DFT (PBEsol) predicts that a (110) film of Bi3S6Sb (slab thickness of about 8 Å, surface indexed in the ordered cell) has a cell parameter a of 6.892 angstrom, a length of lattice vector b of 8.703 angstrom, a ⟨d_NN⟩ of 2.580 angstrom and a vertical distance between the top and bottom atoms of 6.706 angstrom.

optB86b-vdW predicts that a neutral lithium interstitial in Bi2O6Sr (P63/mcm) (supercell size: 36 atoms) (remark: doubtful) has a calculated max. energy gap near E_F of 1.073 eV. In experiments on undoped Bi2O6Sr (P-31m), the optical gap is 2.0 eV (diffuse reflectance).

DFT (r2SCAN) predicts that Sr4AuGa (P4/mmm) has a calculated band gap E_g of 0.00 eV.

DFT (PBEsol) gives a neutral N vacancy in MgY3N (Pm-3m) (40-atom cell, from the pure elements) a formation energy of 4.03 eV.

DFT (r2SCAN) gives the (11-20) surface plane of Ag5Cu3 (R3m) (slab thickness = 4.2 Å) an E_vac − E_F of 4.23 eV.

hybrid DFT (HSE06) gives CdHg3S6Zn2 (P3m1) a calculated max. energy gap near E_F of 1.196 eV and a calculated HOMO-LUMO gap of 1.196 eV.

DFT (PBEsol) predicts that C15 Co2La (Fd-3m) has a calculated band gap E_g of 0.00 eV.

AM05 predicts that FePt2Pd2Ni3 (P2/m) has a magnetization M of 0.80 μB per atom.

DFT (LDA) predicts that Fe3Si (P63/mmc) has a N(E) within ~0.4 eV of E_F of 0.977 states/eV per atom, an electron spin polarization in an energy window around E_F of -14.46 % and a highest spin magnetic moment among all atomic sites of 1.916 μ_B. Measurements on Fe3Si (D0_3 (AlFe3 type), Fm-3m) find an ordered moment of 2.2 μB (for Fe, 0 K, C site).

DFT (r2SCAN) gives Sb substituting for Ge (site 4 of 4) in Si5CGe4 (P1) (1 in 12) a N(E) within ~0.4 eV of E_F of 0.092 states/eV per atom.

DFT (PBEsol) gives CsF6MgMnRb (Pmmm) a G_H of 36.55 GPa, a Young's modulus (Voigt–Reuss–Hill average) of 93.58 GPa, an ω_max(Γ) of the simulation cell of 414.8 cm⁻¹, a highest spin magnetic moment among all atomic sites of 4.558 μ_B, an alloy formation enthalpy from the P4/mmm parent compounds Rb2MgMnF6 and Cs2MgMnF6 of 1.246 meV per atom and a Poisson's ratio (Voigt–Reuss–Hill average) of 0.280.

DFT (PBEsol) gives a neutral lithium interstitial in CrGeMn2S6 (R3) (relative to the pure elements, supercell of 30 atoms) a formation energy of -1.21 eV.

PET-OMat-S (machine-learned potential) gives CaHf4Sb8Sr3 (R-3m) a ΔH_f of -0.71 eV atom⁻¹.

rSCAN gives AsCa2CdSb (Cmc21) (remark: doubtful: it includes the strain energy of another functional's geometry) a ΔH_f of -1.02 eV atom⁻¹.

DFT (PBEsol) predicts that a neutral Ge vacancy (9-fold site) in Ti5Ge3 (Fmmm) (32-atom cell, Ti-rich) has a formation energy of 1.22 eV.

DFT (r2SCAN) gives the (10-10) surface plane of Ga2GeRh2 (P-3m1) (slab thickness = 14.3 Å) a specific surface energy of 1.51 J m⁻².

PET-MAD-S 1.6 (machine-learned potential) gives Po3Se (Im-3m) a ΔH_f of 0.07 eV atom⁻¹.

hybrid DFT (HSE06) predicts that the (111) surface of L12 TaRh3 (Pm-3m) (11.1 Å film) has an E_vac − E_F of 4.82 eV.

DFT (r2SCAN) predicts that the (11-20) surface plane of CoPt (R3m) (slab thickness = 6.7 Å) has a calculated band gap E_g of 0.00 eV. In experiments on bulk CoPt (P4/mmm), the band gap is 0 eV (metallic, no gap).

DFT (r2SCAN) predicts that Au3In4Bi3 (P3m1) has a ΔH_f of -0.06 eV atom⁻¹.

r2SCAN+SOC predicts that Zr3W3N4 (C2) has a N(E) within ~0.2 eV of E_F of 0.431 states/eV per atom.

DFT (PBEsol) predicts that a neutral zinc vacancy in CuNiYZn (R3m) (supercell size: 32 atoms) has a N(E) within ~0.4 eV of E_F of 0.563 states/eV per atom.

hybrid DFT (HSE06) gives the (010) surface plane of Al3Cu2HfNiSc2 (Amm2) (slab thickness = 17.9 Å) a N(E) within ~0.2 eV of E_F of 0.420 states/eV per atom.

DFT (PBEsol) gives a (110) film of PtAu3 (about 8 Å thick ({100} on the underlying cubic axes), with Fe for the outermost Au) a magnetization M of 1.31 μB per atom.